## AgGaCl$_3$Br (P1, no. 1), uniaxial [100] strain of -1%
DFT (PBEsol) results
calculated band gap: 2.99 eV

## MgCdSe2 (P-4m2)
HSEsol results
calculated band gap: 2.33 eV

## V$_3$SnN (Pm$\bar{3}$m, no. 221)
HSE12s results
Poisson's ratio (Hill average): 0.339
longitudinal speed of sound in a polycrystal: 6.641 km/s
transverse speed of sound in a polycrystal: 3.276 km/s
elastic Debye temperature: 471.6 K

## anatase TiO2 (I41/amd), +0.5% uniaxial strain along [110]
r2SCAN meta-GGA results
energy relative to the unstrained cell: 0.149 meV/atom
uniaxial stress, positive in tension: 0.910 GPa

## SrLaAg$_2$Sn$_2$ (P$\bar{3}$m1, no. 164)
optB86b-vdW results
density of states within about 0.2 eV of the Fermi level: 0.491 states/eV per atom

## K$_2$HfTeO$_6$ (Fm$\bar{3}$m, no. 225), uniaxial [001] strain of -1.2%
r2SCAN meta-GGA results
energy relative to the unstrained cell: 2.204 meV/atom
uniaxial stress, positive in tension: -4.674 GPa

## YNi$_2$Zn (P6$_3$/mmc, no. 194)
SevenNet-0 (machine-learned potential) results
energy of formation: -0.42 eV/atom

## TaCoGe (P4/nmm, no. 129), using the ZrCoGe cell parameters
MACE-MPA-0 (machine-learned potential) results
lowest optical phonon at the zone centre (negative if imaginary): 77.54 cm⁻¹

## BaSr$_2$PbSb$_2$O (I4mm, no. 107)
SevenNet-0 (machine-learned potential) results
energy of formation: -1.33 eV/atom

## Fr$_2$TlInBr$_6$ (Fm$\bar{3}$m, no. 225)
HLE16 results
mean electronic relative permittivity: 2.992
long-wavelength refractive index (mean over directions): 1.730
birefringence (extraordinary less ordinary index): 0.000

## HfTi$_2$S$_6$ (P$\bar{3}$1m, no. 162)
r2SCAN+D3(BJ) results
lowest optical phonon at the zone centre (negative if imaginary): 71.75 cm⁻¹

## La$_2$PdCuGe$_2$ (P$\bar{6}$m2, no. 187), under 1.5 GPa
r2SCAN+SOC results
calculated band gap: 0.00 eV

## NaRhS$_2$ (R$\bar{3}$m, no. 166)
TASK results
hole mass (harmonic mean over directions): 1.319 m_e

## Mg6SSe2Te3 (Pm)
HSE06 hybrid DFT results
calculated band gap: 2.78 eV

## TlInPbBr2I2 (Cm)
HSE06 hybrid DFT results
mean distance from In to its 8 nearest neighbours: 3.651 Å
mean distance from Tl to its 8 nearest neighbours: 3.633 Å

## ZnAl$_2$B$_6$ (P6/mmm, no. 191)
DFT (PBEsol) results
phonon-limited resistivity at 300 K: 3.7 μΩ cm

## Be$_3$Zn$_5$S$_8$ (P3m1, no. 156)
DFT-LDA results
calculated smallest direct gap: 2.551 eV

## BeCd$_3$S$_4$ (P$\bar{4}$3m, no. 215), (001) biaxial strain, ε$_∥$ = +1%, ε$_⊥$ = 0
AM05 results
calculated smallest direct gap: 1.657 eV

## Nb2Ru2CN (Pm), on the lattice of Mo2Ru2CN
r2SCAN+SOC results
calculated band gap: 0.00 eV

## wurtzite magnesium selenide (P6$_3$mc, no. 186)
PET-OMat-S (machine-learned potential) results
energy of formation: -1.26 eV/atom
observed: MgSe (rocksalt, Fm-3m): formation enthalpy = -272.3 kJ/mol (298 K)

## Cr$_2$Pt$_4$NiPd (I4/mmm, no. 139)
r2SCAN+rVV10 results
energy of formation: -0.27 eV/atom

## Ta$_2$Co$_3$Cu (R$\bar{3}$m, no. 166)
HSE06 hybrid DFT results
density of states within about 0.2 eV of the Fermi level: 0.340 states/eV per atom

## MgBeGe$_2$Sb$_4$ (I$\bar{4}$, no. 82)
HSE06 hybrid DFT results
calculated band gap: 0.62 eV

## BGa4P4Sb (R3m)
HSE06 hybrid DFT results
calculated band gap: 0.00 eV